{"formula": "Nb3TaZr4N8", "sg": "Amm2, No. 38", "case": "v_N⁰ (next to 1 Nb, 1 Ta and 4 Zr), simulation box of 32 atoms", "xc": "HSE06", "density of states within about 0.4 eV of the Fermi level [states/eV per atom]": 0.318}
{"formula": "GaPdMg3", "sg": "Pmmn, No. 59", "xc": "HSE06", "theoretical band gap [eV]": 0.00}
{"formula": "Ag2RuSc3", "sg": "P4/mmm, No. 123", "case": "(110) surface, thickness t = 6.9 Å", "xc": "r²SCAN", "theoretical band gap [eV]": 0.00}
{"formula": "SnVHf2Se8", "sg": "P2/m, No. 10", "case": "free-standing 2D crystal, 1-layer", "xc": "r2SCAN+D3(BJ)", "remark": "not the ground state", "density of states within about 0.2 eV of the Fermi level [states/eV per atom]": 0.177, "spin polarisation near the Fermi level [%]": 55.69}
{"formula": "Al2Ga2Eu", "sg": "I4/mmm, No. 139", "case": "(100) surface, thickness t = 4.2 Å", "xc": "PBEsol+SOC", "net moment [μB per atom]": 1.45}
{"formula": "Zn3Rh2MgSi2", "sg": "P3m1, No. 156", "case": "v_Zn⁰ (next to 4 Rh, 3 Si and 4 Zn), simulation box of 32 atoms", "xc": "r²SCAN", "density of states within about 0.4 eV of the Fermi level [states/eV per atom]": 0.312}
{"formula": "HfNi3Zn2", "sg": "P-3m1", "case": "(10-10) surface, 7.2 Å film", "xc": "PBEsol", "theoretical band gap [eV]": 0.00}
{"formula": "PdTiZr", "sg": "P4/mmm, No. 123", "xc": "PET-OMAD-S (machine-learned potential)", "energy of formation [eV per atom]": -0.47}